compound; space group; case; functional; remark; magnetic moment [μB per atom]
cubic Pb2FeNbO6; No. 225; at 5 GPa; GGA-PBEsol; doubtful; 0.4
hexagonal TiReSe4; No. 187; -; PBE+D3(BJ); -; 0.1